Q: What does r2SCAN on r2SCAN+rVV10 geometries give for O replacing N at the 180° (21-30) DW in wurtzite-phase AlN (IDB* model, kink interval 2½ cells, step mechanism: kink motion, charge: +1, wall area per defect: 123 Å²) (remark: not checked against measurements)?
A: The pristine-wall migration barrier for the same area of wall is 1.519 eV.

Q: What does r2SCAN+rVV10 give for Sr impurity replacing Hf at the 180° DW on (100) in the polar o-phase (Pca2_1) of HfO2 (with the tetragonal pattern reversed and the polar layers in register, charge -2, defect at (0, 0, 0) of the non-polar parent's cell, one defect per 51 Å² of wall, wall moving with oxygen crossing the cation plane) (remark: not checked against measurements)?
A: The pristine-wall migration barrier for the same area of wall is 0.097 eV.

Q: What does r2SCAN on r2SCAN+rVV10 geometries give for Si impurity replacing Hf at the 180° DW on (100) in the polar o-phase (Pca2_1) of HfO2 (DW type: tetragonal pattern conserved with no polar-layer offset, charge: 0, defect position in nonpolar parent cell: (0, 0, 0), DW area per defect: 51 Å², DW motion: O stays in its cation tetrahedron) (remark: not checked against measurements; depends on the cell's width)?
A: The pristine-wall migration barrier for the same area of wall is 0.321 eV.

Q: What does PBEsol on r2SCAN+rVV10 geometries give for Ta replacing Al at the 180° (11-20) DW in wurtzite-phase AlN ((11-20) armchair IDB, defect in the +2 charge state, 107 Å² of wall per defect, wall constrained to stay flat while moving) (remark: not checked against measurements)?
A: The pristine-wall migration barrier for the same area of wall is 1.873 eV.

Task: estimate the LDA on r2SCAN+rVV10 geometries result for paired Sc_Al and O_N substituents at the 180° DW on (21-30) in wz-AlN (IDB* model, kink interval 2½ cells, step mechanism: kink motion, charge: +1, sites: (0.333, 0.667, 0) and (0.333, 0.667, -0.5) in nonpolar parent cell coordinates, wall area per defect: 82 Å²) (remark: not checked against measurements).
Answer: pristine-wall migration barrier for the same area of wall 0.976 eV

Q: What does PBEsol on r2SCAN+rVV10 geometries give for Ca in place of Hf at the 180° domain wall on (010) in polar orthorhombic (Pca21) Hf0.5Zr0.5O2 (with the tetragonal pattern reversed and the polar layers in register, which is locally Pbca, cations ordered in planes that alternate along c, charge -2, defect at (0, 0, 0) of the non-polar parent's cell, one defect per 53 Å² of wall, wall moving with oxygen crossing the cation plane) (remark: not checked against measurements)?
A: The pristine-wall migration barrier for the same area of wall is 0.729 eV.

Q: What does HSE06 on r2SCAN+rVV10 geometries give for Sr in place of Al at the 180° domain wall on (10-10) in wurtzite AlN (the zigzag inversion boundary IDB*, charge -1, one defect per 93 Å² of wall, wall moving held flat) (remark: not checked against measurements)?
A: The pristine-wall migration barrier for the same area of wall is 3.071 eV.

Q: What does r2SCAN+rVV10 give for a vacant O site at the 180° domain wall lying in the (100) plane of the polar o-phase (Pca2₁) of HfO2 (with the tetragonal pattern reversed and the polar layers in register, charge +2, defect at (0.25, 0.75, 0.25) of the non-polar parent's cell, 3-fold O site, one defect per 51 Å² of wall, wall moving with oxygen crossing the cation plane) (remark: not checked against measurements)?
A: The pristine-wall migration barrier for the same area of wall is 0.097 eV.

Task: estimate the LDA on r2SCAN+rVV10 geometries result for Mg replacing Al at the 180° (21-30) DW in wurtzite-phase AlN (defect of charge -1, one per 81 Å² of domain wall, -2% biaxial strain at right angles to the polar axis, IDB* advancing by moving its pre-existing kinks (one every 2½ cells)) (remark: not checked against measurements).
Answer: pristine-wall migration barrier for the same area of wall 1.209 eV

Q: What does r2SCAN on r2SCAN+rVV10 geometries give for H replacing N at the 180° (11-20) DW in wurtzite-phase AlN ((11-20) armchair IDB, defect in the +2 charge state, 107 Å² of wall per defect, wall constrained to stay flat while moving) (remark: not checked against measurements)?
A: The pristine-wall migration barrier for the same area of wall is 2.048 eV.

Task: estimate the r2SCAN+rVV10 result for a vacant N site at the (10-10)-oriented 180° domain wall in w-AlN (zigzag polarity inversion boundary (IDB*), +4% biaxial strain normal to [0001], defect charge +1 e, one defect for every 94 Å² of boundary, boundary forced to advance as a plane) (remark: not checked against measurements).
Answer: pristine-wall migration barrier for the same area of wall 2.007 eV

Q: What does r2SCAN on r2SCAN+rVV10 geometries give for Y in place of Hf paired with a vacancy of O at the 180° domain wall on (010) in polar orthorhombic (Pca21) HfO2 (with the tetragonal pattern reversed and the polar layers in register, which is locally Pbca, charge +1, defect at (0, 0, 0) and (0.25, -0.25, -0.25) of the non-polar parent's cell, 3-fold O site, one defect per 53 Å² of wall, wall moving with oxygen crossing the cation plane) (remark: not checked against measurements)?
A: The pristine-wall migration barrier for the same area of wall is 0.856 eV.

Q: What does r2SCAN+rVV10 give for N substituting for O at a (011)-oriented head-to-tail 90° domain wall in ferroelectric orthorhombic HfO2 (Pca21) (a twin that exchanges b and c, by the operation (a,c,b), charge -1, defect at (0.25, 0.75, 0.25) of the non-polar parent's cell, O site 3-fold in one domain and 4-fold in the other, one defect per 74 Å² of wall, wall moving with oxygen staying in its cation tetrahedron) (remark: not checked against measurements)?
A: The pristine-wall migration barrier for the same area of wall is 0.069 eV.

Q: What does PBEsol on r2SCAN+rVV10 geometries give for a vacant Ga site at the (21-30)-oriented 180° domain wall in w-GaN (IDB* model, kink interval 2½ cells, step mechanism: kink motion, charge: -3, wall area per defect: 87 Å²) (remark: not checked against measurements)?
A: The pristine-wall migration barrier for the same area of wall is 1.095 eV.

Q: What does r2SCAN+rVV10 give for Bi in place of Ba at the 180° domain wall on (100) in tetragonal BaTiO3 (with a and b clamped to SrTiO3, charge +1, defect at (0, 0, 0) of the non-polar parent's cell, one defect per 65 Å² of wall, wall moving held flat) (remark: not checked against measurements)?
A: The pristine-wall migration barrier for the same area of wall is 0.296 eV.

Q: What does LDA on r2SCAN+rVV10 geometries give for Al_Hf–V_O pair at the 180° (100) DW in polar o-phase HfO2 (Pca2_1) (tetragonal mode preserved across the wall, polar layers in registry, charge state +1, defect pair at (0, 0, 0) and (0.25, -0.25, -0.25) in the nonpolar parent cell, 3-fold coordinated O site, one pair per 51 Å² of wall, wall motion with O remaining inside its cation tetrahedron) (remark: not checked against measurements; depends on the cell's width)?
A: The pristine-wall migration barrier for the same area of wall is 0.316 eV.

Q: What does PBEsol on r2SCAN+rVV10 geometries give for F impurity replacing O at the 180° DW on (010) in the polar o-phase (Pca2_1) of Hf0.5Zr0.5O2 (wall: locally Pbca with tetragonal pattern reversed and polar layers in register, cation order: alternating planes along c, charge: +1, defect position: (0.25, 0.25, 0.25) in nonpolar parent cell, site: O (CN 4), wall area per defect: 53 Å², wall motion: O crosses cation plane) (remark: not checked against measurements)?
A: The pristine-wall migration barrier for the same area of wall is 0.729 eV.

Task: estimate the r2SCAN+rVV10 result for a proton sitting on O at the 180° domain wall parallel to (110) in the polar orthorhombic Pca2₁ phase of HfO2 (with the tetragonal pattern reversed and the polar layers in register, charge +1, defect at (0.25, 0.75, 0.25) of the non-polar parent's cell, 3-fold O site, one defect per 73 Å² of wall, wall moving with oxygen crossing the cation plane) (remark: not checked against measurements; depends on the cell's width).
Answer: pristine-wall migration barrier for the same area of wall 0.264 eV

Task: estimate the r2SCAN on r2SCAN+rVV10 geometries result for W in place of Hf at the 180° domain wall on (010) in polar orthorhombic (Pca21) HfO2 (with the tetragonal pattern reversed and the polar layers in register, which is locally Pbca, charge +2, defect at (0, 0, 0) of the non-polar parent's cell, one defect per 53 Å² of wall, wall moving with oxygen crossing the cation plane) (remark: not checked against measurements).
Answer: pristine-wall migration barrier for the same area of wall 0.856 eV

Task: estimate the r2SCAN+rVV10 result for Sc impurity replacing Hf at the 180° DW on (010) in the polar o-phase (Pca2_1) of Hf0.5Zr0.5O2 (Pbca-like wall with tetragonal mode reversed and polar layers in registry, layered cation order along c, q = -1, defect at (0, 0, 0) in the nonpolar parent cell, one defect per 53 Å² of wall, wall motion with O passing through the cation plane) (remark: not checked against measurements).
Answer: pristine-wall migration barrier for the same area of wall 0.743 eV

Q: What does r2SCAN on r2SCAN+rVV10 geometries give for Nb impurity replacing Zr at the 180° DW on (010) in the polar o-phase (Pca2_1) of ZrO2 (tetragonal order reversed and polar layers in registry across the DW (local Pbca structure), defect charge +1, site (0, 0, 0) of the nonpolar reference cell, 1 defect/54 Å² of DW, DW propagation by O displacement across the cation plane) (remark: not checked against measurements)?
A: The pristine-wall migration barrier for the same area of wall is 0.688 eV.

Q: What does HSE06 on r2SCAN+rVV10 geometries give for Gd in place of Hf at the head-to-tail 90° domain wall on (011) in polar orthorhombic (Pca21) HfO2 (a twin that exchanges b and c, by the operation (a,c,b), charge -1, defect at (0, 0, 0) of the non-polar parent's cell, one defect per 74 Å² of wall, wall moving with oxygen staying in its cation tetrahedron) (remark: not checked against measurements)?
A: The pristine-wall migration barrier for the same area of wall is 0.060 eV.

Task: estimate the HSE06 on r2SCAN+rVV10 geometries result for Al replacing Zn at the 180° (21-30) DW in wurtzite-phase ZnO (IDB* model, kink interval 2½ cells, step mechanism: kink motion, charge: +1, wall area per defect: 89 Å²) (remark: not checked against measurements).
Answer: pristine-wall migration barrier for the same area of wall 0.486 eV

Task: estimate the r2SCAN+rVV10 result for Ti replacing Al at the 180° (11-20) DW in wurtzite-phase AlN ((11-20) armchair IDB, defect in the +1 charge state, 107 Å² of wall per defect, wall constrained to stay flat while moving) (remark: not checked against measurements).
Answer: pristine-wall migration barrier for the same area of wall 2.042 eV